Calculated properties

compound  case  theory  remark  result
amorphous ternary oxide containing indium and zinc in a mole ratio of 1 to 2  O atom (bonded to 1 In and 3 Zn; 3.33 Å from the defect) at an O vacancy holding two H (charge +2; as one H on metal and a hydroxyl; the missing O was bonded to 2 In and 1 Zn; nearest metals Zn at 1.9 Å, In at 2.0 Å, In at 2.0 Å, In at 3.2 Å and Zn at 3.9 Å)  r2SCAN  not checked against measurements; a learned potential made the glass; without the cell's charged background, about 0.2 eV higher per unit of positive charge; with the core hole its sign may differ  initial-state O 1s binding energy relative to the average for oxygen in the defect-free film 0.36 eV; O 1s binding energy shift without final-state effects, relative to the same atom in the absence of the defect -0.06 eV
hydroxyl-terminated α-Al2O3(0001) at a bridging OH coverage of 15.3 nm⁻²  C atom (in a molecule with no bond to the surface; bonded to 2 H and 2 C; one of 2 alike) of intact adsorbed butanal, coverage 0.73 per nm²  r2SCAN ΔSCF on r2SCAN+rVV10 geometries  -  C 1s core-level binding energy (CLBE, from the surface's pre-adsorption vacuum level, aligned to one measured peak) 289.91 eV
reaction in which aqueous F⁻ cleaves the Si-Br bond of SiH3-Br  3 further explicit waters, etchant at 1 mol/L, associative path  ωB97M-V/SMD//B3LYP-D4  this method missed its lab check; no saddle was found, so a constrained structure stands in for it  ΔG of TS2 vs. separated reactants (Si–Br cleavage, 25 °C) -37.6 kJ/mol
a shorted capacitor of tetragonal (P4mm) PbTiO3 (001) between Au(001) electrodes  16 cation planes thick, ending in TiO2 below and PbO above, fcc Au strained to fit the film, abrupt single-domain model, polarized toward the top interface  r2SCAN+rVV10  not checked against measurements; the electrode is strained by up to 5.7%  out-of-plane internal field E_int in the film (positive if parallel to the polarization) -2.6 MV/cm
amorphous ternary oxide containing indium and zinc in a mole ratio of 2 to 1  O atom (bonded to 3 In at 2.07 to 2.17 Å), defect-free, quenched sample 6  r2SCAN  such values missed their lab check; a learned potential made the glass  ¹⁷O quadrupole coupling constant (C_Q) 5.73 MHz; ηQ 0.69
one In atom adsorbed on θ-TaN(0001) with NH occupying every site of the next N layer  -  transition-state theory on RPBE with rev-vdW-DF2's prefactor  the same calculation in r2SCAN+rVV10 missed its lab check on barriers; an idealized termination; only a scale, as the barrier is under 3 kT  surface-diffusion hop rate per path, lowest-barrier direction, 25 °C 1.1e+11 s⁻¹; surface-diffusion hop rate per path, lowest-barrier direction, 100 °C 2e+11 s⁻¹; surface-diffusion hop rate per path, lowest-barrier direction, 250 °C 3.9e+11 s⁻¹; surface-diffusion hop rate per path, lowest-barrier direction, 400 °C 5.6e+11 s⁻¹
argutite (GeO2)  Tc substituting for Ge, charge +1, spin 1, about C2h symmetry  DD-PBE0 on HSE06 geometries  the ground state is unsure  integrated spin density summed over all Ge sites 0.06 electrons; integrated spin density summed over all O sites 0.37 electrons; integrated spin density summed over all Tc sites 1.57 electrons
solid Ca(C9H18N)2(tmeda) (C9H18N has SMILES CC1(C)CCCC(C)(C)[N-]1)  molecular crystal, space group C2/c, 2 formula units per primitive cell  rev-vdW-DF2  this method missed its lab check on differences between like compounds; this functional's sublimation energies depend on the pseudopotentials  electronic energy change on sublimation (no vibrational terms) 157.4 kJ/mol; sublimation enthalpy at 298 K from the static energy with a −2RT correction 152.4 kJ/mol; cohesive energy of the crystal relative to unrelaxed molecules 160.7 kJ/mol; molecular relaxation energy (gas-phase minimum minus isolated molecule at its crystal geometry) -3.3 kJ/mol
InP  Mg-O pair (Mg_In–O_P), charge 0, atom: Mg with 1 O at 2.09 Å and 3 P at 2.57 Å, part of the defect  r2SCAN  -  ground-state Bader charge of Mg 1.59 e
bare Rh(111)  ordered monolayer of the phosphonic acid C6H2F5O3P (R-PO(OH)2 → RPO3H* + ½ H2, R = pentafluorophenyl), 4.02 molecules per nm², 2 per cell  BEEF-vdW on rev-vdW-DF2 geometries  not checked against measurements  reaction energy per molecule relative to the uncoated surface and gas-phase molecules (negative = favorable) -1.42 eV; Φ_bare 5.36 eV
β-Si3N4(10-10) covered with NH2 (4.5 nm⁻²) and NH (4.5 nm⁻²)  band of the N-H stretch of NH bonded to two Si (2 modes per cell) at the reacting site after the step N-H* + Hf(NMe2)4 → N-Hf(NMe2)3* + HNMe2, 1.3 nm² cell  r2SCAN+rVV10  such values missed their lab check in r2SCAN+rVV10; the product may have lower forms  harmonic vibrational frequency (intensity-weighted average) 3548 1/cm; anharmonic frequency (Morse estimate) 3389 1/cm; harmonic wavenumber after deuteration (H → D) 2593 1/cm
F-43m GaP host with oxygen incorporated at 1.56% of the phosphorus lattice positions (3.9×10²⁰ cm⁻³)  periodic array of neutral dopants, at the undoped r2SCAN lattice, site symmetry -43m  r2SCAN  not checked against measurements  average distance from O to its nearest neighbors 2.150 Å; O off-center displacement 0.00 Å; average nearest-neighbor distance of the replaced atom in the undoped crystal 2.361 Å